DFT results

[PBEsol] ordered Si0.5Ge0.3Sn0.2 [R3m], biaxially strained by +0.75% in the (0001) plane: calculated band gap = 0.00 eV
[PBE+D3(BJ)] GaAlAsSb [R3m], +4.5% shear strain between [1-100] and [11-20]: energy relative to the unstrained cell = 6.045 meV/atom, shear stress = 1.740 GPa
[PBE] CuPt-ordered InAs0.5Sb0.5, under +2.4% shear between [1-100] and [11-20]: energy relative to the unstrained cell = 1.186 meV/atom, shear stress = 0.506 GPa
[r2SCAN] LiGa3 [Pm-3m], on the lattice of LiAl3: mean distance to the nearest neighbour = 2.829 Å, mean distance from the Ga site to its 12 nearest neighbours = 2.829 Å
[PBE] ordered Hf0.25Ti0.75O2 [C2/m], -3% uniaxial deformation along [010]: hole mass (harmonic mean over directions) = 4.243 m_e
[LDA] MoWTe4, sheet, +1.5% biaxial strain in its plane: electron affinity = 4.04 eV
[PBE] ordered AlP0.5As0.5 [R3m], biaxially strained by -1% in the (0001) plane: lattice constant a = 3.933 Å, lattice constant c = 39.12 Å, density = 3.039 g/cm³, mean distance to the nearest neighbour = 2.407 Å, shortest distance from P to its first shell of neighbours = 2.384 Å, longest distance from P to its first shell of neighbours = 2.399 Å
[SevenNet-0 (machine-learned potential)] ScLuAl2S6 [P21/c]: volume = 20.2 Å³/atom
[MACE-MPA-0 (machine-learned potential)] Cs3PtO2 [P42/mnm]: formation energy = -1.04 eV/atom
[LDA] MgInGaO4 [Imma] (remark: doubtful: it includes the strain energy of another functional's geometry): formation energy = -2.31 eV/atom
[PET-OMat-S (machine-learned potential)] ZrSnTe4, sheet: formation energy = -0.48 eV/atom
[PBE] Sr2HfNbO6 [P4/mmm], +1.5% uniaxial deformation along [001]: mean transverse strain = -0.285 %
[GW (G0W0 from PBEsol)] BaTiO3 [Amm2], -0.75% uniaxial strain along [001]: calculated smallest direct gap = 4.024 eV; vs measured: unstrained BaTiO3 (tetragonal, P4mm): smallest direct gap = 3.05 eV (single crystal, 298 K, from k^2 extrapolation, optical absorption edge)
[SevenNet-0 (machine-learned potential)] CuNi3 [Pm-3m]: formation energy = 0.03 eV/atom
[PBE] PtNi3Si4 [Pm], cell parameters taken from PtNi3Ge4: density of states within about 0.2 eV of the Fermi level = 0.343 states/eV per atom
[PBE] Cu2NF [P-4m2], +3.6% uniaxial deformation along [110]: mean transverse strain = -1.547 %
[PBEsol] Hf2TaNi2Si3 [Cm], biaxially strained by -1.6% in the (001) plane: density of states within about 0.4 eV of the Fermi level = 0.431 states/eV per atom, energy relative to the unstrained cell = 8.656 meV/atom, mean in-plane stress, positive in tension = -6.010 GPa
[LDA] KLaZr2O6 [P4/mmm] (remark: doubtful: it includes the strain energy of another functional's geometry): formation energy = -3.53 eV/atom
[PBEsol] Sb2FeGaO6 [R3], -1% biaxial strain in the (0001) plane: net magnetic moment = 0.50 μB/atom
[PBEsol] ordered Hf0.5Zr0.5N [Pmmn], biaxially strained by -1% in the (001) plane: volume = 11.4 Å³/atom
[PBEsol] MoCr6Co [P-6m2], on the lattice of MoRe6Co (remark: doubtful): mean distance to the nearest neighbour = 2.530 Å, mean distance from the Cr site to its 12 nearest neighbours = 2.712 Å
[rev-vdW-DF2] Fe2CoNi [P4/mmm], -1.5% uniaxial deformation along [100] (remark: doubtful: it includes the strain energy of another functional's geometry): energy relative to the unstrained cell = 1.465 meV/atom
[PET-MAD-S 1.6 (machine-learned potential)] HfZrNbN3 [Imm2], -1% uniaxial strain along [100]: volume = 11.5 Å³/atom
[PBEsol] Zr3Mo3GaSn [R3]: lattice constant a = 7.437 Å, lattice constant c = 8.991 Å, density = 8.676 g/cm³, mean distance to the nearest neighbour = 2.647 Å, shortest distance from Sn to its first shell of neighbours = 2.887 Å, longest distance from Sn to its first shell of neighbours = 3.005 Å